rhombohedral Be1 Cd7 S7 Se1 in R3m by SevenNet-l3i5 (machine-learned potential) (remark: without LO-TO splitting) → highest-frequency Γ mode without LO–TO splitting 550 cm-1
orthorhombic O4 P1 Rb2 Tl1 in Imm2 by MACE-MPA-0 (machine-learned potential) (remark: without LO-TO splitting) → highest-frequency Γ mode without LO–TO splitting 948 cm-1
tetragonal Ru1 Sb2 U1 in P4/nmm by DFT-r2SCAN (remark: doubtful; without LO-TO splitting) → highest-frequency Γ mode without LO–TO splitting 219 cm-1
trigonal Pt2 Tl3 in P-3m1 by DFT-HSE06 (remark: without LO-TO splitting) → highest-frequency Γ mode without LO–TO splitting 147 cm-1
trigonal Ag1 Co3 Cu4 In4 in P3m1 by PET-OMat-S (machine-learned potential) (remark: without LO-TO splitting) → highest-frequency Γ mode without LO–TO splitting 206 cm-1
tetragonal Hf4 N2 O5 in I4cm by MACE-MPA-0 (machine-learned potential) (remark: without LO-TO splitting) → highest-frequency Γ mode without LO–TO splitting 726 cm-1
tetragonal Fe4 Pd3 in I4/mmm by MACE-MPA-0 (machine-learned potential) (remark: without LO-TO splitting) → highest-frequency Γ mode without LO–TO splitting 217 cm-1
BaSn2O5 in C2/m by PET-OMat-S (machine-learned potential) (remark: without LO-TO splitting) → highest-frequency Γ mode without LO–TO splitting 752 cm-1
cubic Au4 Hf1 Zn1 in F-43m by DFT-PBEsol (remark: without LO-TO splitting) → highest-frequency Γ mode without LO–TO splitting 265 cm-1
tetragonal Ag1 Ir6 Ni1 in P4/mmm by DFT-HSE06 (remark: without LO-TO splitting) → highest-frequency Γ mode without LO–TO splitting 234 cm-1
orthorhombic Au3 La4 Li1 in Pmm2 by DFT-PBEsol (remark: without LO-TO splitting) → highest-frequency Γ mode without LO–TO splitting 345 cm-1
V5Ir4Pd in P4/mmm by PET-MAD-S 1.6 (machine-learned potential) (remark: without LO-TO splitting) → highest-frequency Γ mode without LO–TO splitting 256 cm-1